the gas-phase reaction As(NiPr2)3 → As(NiPr2)2 + NiPr2 by PBE0-D3(BJ) (remark: not checked against measurements) => bond-breaking enthalpy at 298 K 190.0 kJ/mol, reaction entropy at 298 K and 1 bar 247 J/(mol K)
tetragonal perovskite BaTiO3, Mg-on-Ti substitution (MgTi) by HSE06 (remark: the perfect host is probably unstable at 0 K) => q_max (stable charge states) 1 e, lowest stable charge state -2 e
interstitial H in amorphous In-Ga-Zn-O with an In:Ga:Zn atomic ratio of 1:1:4, sample-averaged, E_F = CBM, ½H2 reference by r2SCAN (remark: a learned potential made the glass; the activation energy is too high, to judge by measurements) => formation plus migration energy for long-range diffusion, from the lowest-energy site, charge state +1 0.07 eV
aqueous cleavage of the Hf-O bond of HfF3-OSi(OH)3 (a cluster model of a silicate of Hf) by acid hydrolysis with H3O⁺, extra explicit H2O: 3, etchant: 1 mol/L, reaction type: hydrolysis by B3LYP-D4/C-PCM (remark: this method missed its lab check; the metal has fewer neighbors than in many solids, so may react far more easily than its film; the metal may hold too few waters; ωB97M-V's barriers on metals are below measured ones; forms with a further bridge, which can be much lower, were left out) => increase in Gibbs energy at 25 °C across the pair of points setting the barrier in ωB97M-V 43.6 kJ/mol
dissociative electron attachment to gas-phase Cr(OH)2 producing Cr(OH)⁻ and OH by ωB97M-V//ωB97X-D3(BJ) (remark: not checked against measurements) => thermochemical threshold at 0 K 3.35 eV
an SnS-type monolayer of GeSe, at -2% biaxial strain, relaxed from a polar start by LDA (remark: not checked against measurements) => vacuum-aligned VBM (upper-side vacuum) -4.051 eV, conduction band minimum relative to the top vacuum level -3.577 eV
trimethylaluminium on clean Ru(0001), coverage 0.99 per nm², reacted: split into AlCH3 (on Ru) and 2 × CH3 (on Ru), 2 Al-C bonds opened by r²SCAN+rVV10 (remark: this method missed its lab check; counts from the monomer, though the vapour can be largely dimers; other products may be lower) => adsorption energy of the reacted state relative to the gas-phase molecule (negative if exothermic) -3.25 eV
dissociative electron attachment to gas-phase Ta(OH)3 producing Ta(OH)2⁻ and OH by CCSD(T)//ωB97X-D3(BJ) (remark: not checked against measurements) => thermochemical threshold at 0 K 4.79 eV
HfCl4 on AlN(10-10) where each outermost Al holds one NH2 and each outermost N holds one H, intact molecule, surface coverage 1.08 nm^-2 by RPBE-D3//r²SCAN+rVV10 (remark: not checked against measurements) => adsorption energy (negative if bound) -1.98 eV
vapor-phase elimination of atomic Br from PHBr2 to give PHBr by B2GP-PLYP-D3(BJ)//ωB97X-D3(BJ) (remark: not checked against measurements) => BDE(0 K) 2.61 eV
B4C (space group Cm), interstitial W by r2SCAN (remark: the spin is unsure; a lower state may be missing) => W local moment for q = +1 (PAW sphere) 0.58 μB, W local moment for q = -1 (PAW sphere) 0.28 μB, W local moment for q = -3 (PAW sphere) 0.34 μB
calcium-doped tetragonal Hf0.5Zr0.5O2 (space group P42/nmc) with Ca on 3.12% of its cation sites and compensating vacancies on 1.56% of its O sites, epitaxially strained to the (111) plane of the polar phase at -2% biaxial strain, in its own lowest-energy orientation, single Zr16Hf15CaO63 SQS by r²SCAN+rVV10 (remark: the tetragonal cell is distorted, and is tetragonal only on average) => cell volume normalized per cation site 33.20 Å3, (σ_xx + σ_yy)/2 with z along the plane normal, tensile positive -3.7 GPa